At the GGA-PBEsol level, hexagonal HfZrMo2N4 [P-6m2, hexagonal] shows a N(E) within ~0.4 eV of EF of 0.289 states/eV per atom.
According to GGA-PBE, orthorhombic Re2SeTe3 [Imm2, orthorhombic] has a N(E) within ~0.4 eV of EF of 0.567 states/eV per atom.
According to LDA (VWN), cubic TaNbC2 [Fd-3m, cubic] has a N(E) within ~0.4 eV of EF of 0.341 states/eV per atom.
According to GGA-PBE, monoclinic Zr3TiO6Te2 [Pm, monoclinic] (+1.6% biaxial strain in the (010) plane) has a N(E) within ~0.4 eV of EF of 0.157 states/eV per atom, an E_strain of 2.696 meV atom⁻¹ and a ⟨σ∥⟩ (tension positive) of 1.746 GPa.
According to GGA-PBEsol, Sn2GePb5 [P3m1] (-0.75% uniaxial strain along [0001]) has a N(E) within ~0.4 eV of EF of 0.303 states/eV per atom, an E_strain of 0.142 meV atom⁻¹ and a uniaxial tensile stress (negative in compression) of -0.336 GPa.
According to GGA-PBE, MnPt [P4/mmm] has a N(E) within ~0.4 eV of EF of 0.527 states/eV per atom and a maximum local spin moment of 3.448 Bohr magnetons. Experiment gives MnPt (P4/mmm) an ordered moment of 4.3 μB (for Mn, atomically ordered).
At the r²SCAN level, HfZr2TiSi8 [Cm] shows a N(E) within ~0.4 eV of EF of 0.235 states/eV per atom.
At the revTPSS level, orthorhombic TaW3O8 [Pmmm, orthorhombic] (-0.75% biaxial strain in the (100) plane) shows a N(E) within ~0.4 eV of EF of 0.396 states/eV per atom.
At the MS2 level, orthorhombic CdSTe4 [Pmn21, orthorhombic] shows a N(E) within ~0.4 eV of EF of 0.540 states/eV per atom.
At the PW91 level, rock-salt CuO shows a N(E) within ~0.4 eV of EF of 0.726 states/eV per atom.
According to GGA-PBE, rhombohedral TiF3 [R-3c, rhombohedral] (on the lattice of InF3) has a N(E) within ~0.4 eV of EF of 0.527 states/eV per atom, a spin polarization P close to the Fermi level of 97.45 % and a maximum local spin moment of 0.917 Bohr magnetons.
At the DFT-LDA level, cubic AlO [F-43m, cubic] shows a N(E) within ~0.4 eV of EF of 0.376 states/eV per atom.